With HSE06 (partly with r²SCAN force constants) + T-matrix and Boltzmann transport, we obtain for a cobalt-for-carbon substitution (Co_C) in zinc blende SiC (charge +2, 1 unpaired electron, Co relaxed off the site, like an interstitial beside a vacancy, no free-carrier scattering, 1e20 defects/cm³) (remark: the same calculation in r2SCAN missed its lab check on dopants that give free carriers; the defect's scattering is probably a little low; leaves out scattering by the defect's spin or reorientation; may not be converged in the phonon mesh; from a small supercell, whose images affect the defect strongly; rough, as a distortion around the defect is nearly unstable) a lattice thermal conductivity (LTC) at T = 200 K of 175 W/(m·K), a lattice thermal conductivity (LTC) at T = 400 K of 123 W/(m·K) and a lattice thermal conductivity (LTC) at T = 600 K of 96.9 W/(m·K).
With PBEsol (partly with r²SCAN force constants) + T-matrix and Boltzmann transport, we obtain for a substitutional manganese atom (Mn_Ge) in Ge (neutral, 3 unpaired electrons, 1e20 defects/cm³) (remark: the same calculation in r2SCAN missed its lab check; leaves out scattering by the defect's spin or reorientation; from a small supercell, whose images affect the defect strongly; the host's gap nearly or wholly closes in this functional) a lattice thermal conductivity (LTC) at T = 200 K of 31.8 W/(m·K), a lattice thermal conductivity (LTC) at T = 400 K of 18.9 W/(m·K) and a lattice thermal conductivity (LTC) at T = 600 K of 13.5 W/(m·K).
With r²SCAN + T-matrix and Boltzmann transport, we obtain for the platinum interstitial (Ptᵢ) in zinc blende Ge₀.₅Si₀.₅ (ordered model, neutral, 1e20 defects/cm³) (remark: this method missed its lab check; may not be converged in the phonon mesh; the real, disordered material conducts heat much less well; rough, as an atom is too loosely held to be harmonic) a lattice thermal conductivity (LTC) at T = 200 K of 36.4 W/(m·K), a lattice thermal conductivity (LTC) at T = 400 K of 23.6 W/(m·K) and a lattice thermal conductivity (LTC) at T = 600 K of 18.9 W/(m·K).
Calculations on the arsenic interstitial (Asᵢ) in β-Ga₂O₃ (charge +5, no free-carrier scattering, 1e20 defects/cm³, averaged over directions) with HSE06 (partly with r²SCAN force constants) + T-matrix and Boltzmann transport (remark: the same calculation in r2SCAN missed its lab check on dopants that give free carriers; the defect's scattering is probably a little low) yield a lattice thermal conductivity (LTC) at T = 200 K of 14.2 W/(m·K), a lattice thermal conductivity (LTC) at T = 400 K of 8.06 W/(m·K) and a lattice thermal conductivity (LTC) at T = 600 K of 5.87 W/(m·K).
With PBEsol (partly with r²SCAN force constants) + T-matrix and Boltzmann transport, we obtain for Fe on B's site in BN in F-43m (charge -2, 3 unpaired electrons, no free-carrier scattering, 1e20 defects/cm³) (remark: the same calculation in r2SCAN missed its lab check on dopants that give free carriers; the defect's scattering is probably a little low; leaves out scattering by the defect's spin or reorientation; from a small supercell, whose images affect the defect strongly) a lattice thermal conductivity (LTC) at T = 200 K of 523 W/(m·K), a lattice thermal conductivity (LTC) at T = 400 K of 283 W/(m·K) and a lattice thermal conductivity (LTC) at T = 600 K of 237 W/(m·K).
Calculations on interstitial B in rutile GeO2 in P42/mnm (charge +3, no free-carrier scattering, 1e20 defects/cm³, averaged over directions) with PBEsol (partly with r²SCAN force constants) + T-matrix and Boltzmann transport (remark: the same calculation in r2SCAN missed its lab check on dopants that give free carriers; the defect's scattering is probably a little low) yield a lattice thermal conductivity (LTC) at T = 200 K of 48.9 W/(m·K), a lattice thermal conductivity (LTC) at T = 400 K of 24.7 W/(m·K) and a lattice thermal conductivity (LTC) at T = 600 K of 16.7 W/(m·K).
Calculations on C on O's site in monoclinic ZrO2 in P21/c (threefold O site, charge -2, no free-carrier scattering, 1e20 defects/cm³, averaged over directions) with PBEsol (partly with r²SCAN force constants) + T-matrix and Boltzmann transport (remark: the same calculation in r2SCAN missed its lab check on dopants that give free carriers; the defect's scattering is probably a little low; the host's anharmonic force constants fit less well than usual) yield a lattice thermal conductivity (LTC) at T = 200 K of 14.1 W/(m·K), a lattice thermal conductivity (LTC) at T = 400 K of 7.19 W/(m·K) and a lattice thermal conductivity (LTC) at T = 600 K of 5.08 W/(m·K).
Calculations on a boron-for-arsenic substitution (B_As) in AlAs (aluminum arsenide) (neutral, 2 unpaired electrons, 1e20 defects/cm³) with PBEsol (partly with r²SCAN force constants) + T-matrix and Boltzmann transport (remark: the same calculation in r2SCAN missed its lab check; leaves out scattering by the defect's spin or reorientation; rough, as its electronic state depends on the k-points; sensitive to a small gap between the defect's levels) yield a lattice thermal conductivity (LTC) at T = 200 K of 34.1 W/(m·K), a lattice thermal conductivity (LTC) at T = 400 K of 20.8 W/(m·K) and a lattice thermal conductivity (LTC) at T = 600 K of 15.3 W/(m·K).
Calculations on a boron-for-oxygen substitution (B_O) in wurtzite BeO in P6₃mc, No. 186 (charge -3, no free-carrier scattering, 1e20 defects/cm³, averaged over directions) with r²SCAN + T-matrix and Boltzmann transport (remark: this method missed its lab check on dopants that give free carriers; the defect's scattering is probably a little low) yield a lattice thermal conductivity (LTC) at T = 200 K of 210 W/(m·K), a lattice thermal conductivity (LTC) at T = 400 K of 108 W/(m·K) and a lattice thermal conductivity (LTC) at T = 600 K of 79.5 W/(m·K).
Calculations on the iron interstitial (Feᵢ) in MgO (magnesium oxide) (charge +3, 5 unpaired electrons, no free-carrier scattering, 1e20 defects/cm³) with HSE06 (partly with r²SCAN force constants) + T-matrix and Boltzmann transport (remark: the same calculation in r2SCAN missed its lab check on dopants that give free carriers; the defect's scattering is probably a little low; leaves out scattering by the defect's spin or reorientation) yield a lattice thermal conductivity (LTC) at T = 200 K of 38.7 W/(m·K), a lattice thermal conductivity (LTC) at T = 400 K of 24.1 W/(m·K) and a lattice thermal conductivity (LTC) at T = 600 K of 17.2 W/(m·K).
Calculations on a titanium-for-indium substitution (Ti_In) in InN (indium nitride) (charge +1, no free-carrier scattering, 1e20 defects/cm³, averaged over directions) with PBEsol (partly with r²SCAN force constants) + T-matrix and Boltzmann transport (remark: the same calculation in r2SCAN missed its lab check on dopants that give free carriers; the defect's scattering is probably a little low; from a small supercell, whose images affect the defect strongly; the host's gap nearly or wholly closes in this functional) yield a lattice thermal conductivity (LTC) at T = 200 K of 97.4 W/(m·K), a lattice thermal conductivity (LTC) at T = 400 K of 48.9 W/(m·K) and a lattice thermal conductivity (LTC) at T = 600 K of 32.9 W/(m·K).